Calculated properties

- Ag1 Ga1 Zn2 in R3m: PET-MAD-S 1.6 (machine-learned potential) volume 15.8 Å³ per atom
- Be1 Cu1 Ga1 Se3 in Cm: PET-OMAD-S+D3(BJ) (machine-learned potential) volume 19.2 Å³ per atom
- In1 Mg3 Zn1 in C2/m: r2SCAN volume 20.6 Å³ per atom
- Bi3 Sc1 Se6 in P21/m: r2SCAN volume 28.2 Å³ per atom
- Al4 In1 N2 P3 in R3m: r2SCAN volume 17.2 Å³ per atom
- Cu1 Sn1 Zr1 in P-6m2: PET-MAD-S 1.6 (machine-learned potential) volume 18.8 Å³ per atom
- C1 Ti2 in Pnma: PBEsol volume 12.9 Å³ per atom
- NbMoS3Se in P1: r2SCAN+D3(BJ) volume 19.1 Å³ per atom
- Ac1 Bi2 Li2 Rb1 in C2/m: PBEsol volume 32.6 Å³ per atom
- Bi2 Co1 Hf4 Zr2 in Amm2: PBEsol volume 21.0 Å³ per atom
- Pb3 S3 Se2 Sn2 in I4mm: r2SCAN+rVV10 volume 26.7 Å³ per atom
- Hf1 Ni2 Ru4 Zn1 in Amm2: HSE06 volume 13.6 Å³ per atom
- Ni5AuCo2 in I4/mmm: PET-OMat-S (machine-learned potential) volume 11.8 Å³ per atom
- Na1 Si6 in Cmcm: LDA volume 18.5 Å³ per atom
- Au2 Ga1 Sc1 Zn2 in P-3m1: PBEsol volume 16.6 Å³ per atom
- Sc4 Se1 Te5 in C2: SevenNet-l3i5+D3(BJ) (machine-learned potential) volume 28.2 Å³ per atom
- Al1 Cl5 Y4 in C2/m: r2SCAN+D3(BJ)-ATM volume 26.9 Å³ per atom
- Ti5Ru4Ga in P4/mmm: PET-OMat-S (machine-learned potential) volume 14.8 Å³ per atom
- Ca1 O1 S1 in Imm2: GAM volume 18.9 Å³ per atom
- Ag1 Au1 Ba1 F12 in Pmm2: r2SCAN+D3(BJ) volume 16.4 Å³ per atom
- Ni2 Pd1 Pt1 in R-3m: r2SCAN volume 13.2 Å³ per atom
- Al4 Pd2 Sc3 in P-6: PBEsol volume 17.5 Å³ per atom
- Co4 Ga5 Rh1 in P4/mmm: PET-OMat-S (machine-learned potential) volume 12.4 Å³ per atom
- Ga2 Ti3 in C2/m: PBEsol volume 15.6 Å³ per atom